1. AgV2O6 (space group P-1): DFT (r2SCAN) rms displacement at 298 K (O, a) 0.091 Å, rms displacement at 298 K (O, b) 0.087 Å, rms displacement at 298 K (O, c) 0.088 Å
2. Ca8ZnAl2 (space group C2/m): DFT (r2SCAN) resistivity times mean free path along worst axis 240 ×10⁻¹⁶ Ω m²
3. NbAs(001) [I41md]/Ti2O3(11-20) [R-3c]: r2SCAN+rVV10 (remark: the work of separation and contact potential missed their lab checks) work of separation 1.03 J/m², contact potential 0.59 eV
4. Ba2AgCuS2F2 (space group P-4m2): r2SCAN+SOC undoped Seebeck coefficient (a, 900 K) -520 μV/K, undoped Seebeck coefficient (c, 900 K) -1121 μV/K
5. Ba2SrAs (space group R3m): r2SCAN+rVV10 mean Bader charge (Ba) 1.16 e, mean Bader charge (Sr) -0.47 e, mean Bader charge (As) -1.85 e
6. ScAlCO (space group P63mc), fluorine-on-oxygen substitution, in the growth that favours it most: r2SCAN with HSE06 band edges (remark: further charges may be stable) formation energy with Fermi level in mid gap 0.08 eV
7. Fe2Rh6Pd (space group C2/m): r2SCAN+SOC magnetic anisotropy constant 0.95 MJ/m³, magnetic anisotropy energy 0.36 meV per magnetic atom
8. SrMn2Cl6 (space group P-31m): r2SCAN+SOC orbital moments (spins along c, Mn) 0.004 μB, orbital moments (spins along [1 −1 0], Mn) 0.004 μB
9. BaMgMnS3 (space group Cmcm): r2SCAN+SOC orbital moments (spins along [0.19 1 0], Mn) 0.007 μB, orbital moments (spins along c, Mn) 0.006 μB
10. Cr2IrTe6 (space group C2/m): r2SCAN+rVV10 field gradient Vzz (Ir) 3.52 ×10²¹ V/m², field gradient's asymmetry (Ir) 0.64
11. Zr3Ir2CuAl3 (space group P-62m): DFT (r2SCAN) field gradient Vzz (Ir) 44.3 ×10²¹ V/m², field gradient's asymmetry (Ir) 0.00
12. C11b Ti2Pd: DFT (r2SCAN) electrons part of thermal expansion 0.1 ppm/K
13. In3PO4 (space group P63): DFT (r2SCAN) rms displacement along one axis at 298 K (In) 0.144 Å, rms displacement along one axis at 298 K (P) 0.104 Å, rms displacement along one axis at 298 K (O) 0.134 Å
14. Mg2FeSbO6 (space group R3): r2SCAN+SOC magnetic anisotropy constant 0.027 MJ/m³, magnetic anisotropy energy 0.018 meV per magnetic atom
15. Ba4AsP (space group P4/mmm): r2SCAN+rVV10 volume 38.3 Å³ per atom
16. CuAuSe2S2 (space group P21/m): DFT (r2SCAN) quadrupole coupling size (Au) 330 MHz, highest NQR line (Au) 167 MHz
17. AlTaO4 (space group C2/m), tungsten-on-tantalum substitution: r2SCAN with HSE06 band edges unpaired electrons (charge -1) 2
18. Mg3IrCu (space group Cmcm): DFT (r2SCAN) field gradient Vzz (Ir) -6.13 ×10²¹ V/m², field gradient's asymmetry (Ir) 0.07, quadrupole coupling size (Ir) 121 MHz, highest NQR line (Ir) 60.5 MHz
19. Li2CeScSe4 (space group P2/m): hybrid DFT (HSE06) calculated least direct gap 2.24 eV
20. YPt4Ge12 (space group Im-3): DFT (r2SCAN) field gradient Vzz (Pt) 9.40 ×10²¹ V/m², field gradient's asymmetry (Pt) 0.00
21. melt-quenched amorphous Si40N40O20, barium-on-silicon substitution, mean over sites, Fermi level at the valence band's top, against bcc Ba and Si: DFT (r2SCAN) (remark: the same calculation in HSE06 failed its lab check in oxides; a learned potential made the glass) formation energy (charge 0) 3.91 eV, formation energy (charge -2) 5.85 eV
22. melt-quenched amorphous 55Bi2O3-23Al2O3-22Nb2O5 (mol%): DFT (r2SCAN) (remark: a learned potential made the glass) static dielectric constant 28.347
23. amorphous Si51B35La14 oxide: r2SCAN+U with HSE06's shift (remark: a learned potential made the glass) calculated Tauc gap 6.789 eV, refractive index at 633 nm 1.574
24. WMoO6 (space group Amm2), nickel-on-tungsten substitution, in the growth that favours it most: r2SCAN with HSE06 band edges formation energy with Fermi level in mid gap 4.50 eV
25. CaCuAs (space group P63/mmc): GW (G0W0 from HSE06) calculated least direct gap 1.44 eV, calculated band gap with spin-orbit coupling 0.82 eV, calculated least direct gap with spin-orbit coupling 1.40 eV
26. double perovskite La2ZnTiO6, holmium-on-lanthanum substitution: r2SCAN with HSE06 band edges (remark: 4f levels left out) transition level above valence band (+2/0) 0.45 eV
27. BaAg2SnSeS3 (space group P1), F on S's site, site 1a at 0.56 0.65 0.48: hybrid DFT (HSE06) transition level above valence band (+1/-1) 0.40 eV, transition level below conduction band (+1/-1) 0.81 eV
28. ZnTa2O6 (space group P42/mnm): DFT (r2SCAN) hole polaron mass 4.4 m_e
29. HfS3 (space group P21/m): HSE06+SOC undoped conductivity over relaxation time (best conducting, 900 K) 0.00015 ×10¹⁸ per Ω m s, undoped conductivity over relaxation time (second, 900 K) 3.9e-05 ×10¹⁸ per Ω m s, undoped conductivity over relaxation time (third, 900 K) 4.5e-06 ×10¹⁸ per Ω m s
30. Cu2ZnSiSeS3 (space group Cm): DFT (r2SCAN) rms displacement at 298 K (S, a) 0.090 Å, rms displacement at 298 K (S, b) 0.088 Å, rms displacement at 298 K (S, c) 0.086 Å
31. Sr5BiP2 (space group I4/mcm): r2SCAN+rVV10 net magnetic moment 0.00 μB per atom
32. BaTiSi3O9 (space group P-6c2), neutral Si vacancy, Si-rich: DFT (r2SCAN) unrelaxed formation energy 16.10 eV, change of net moment 2 μB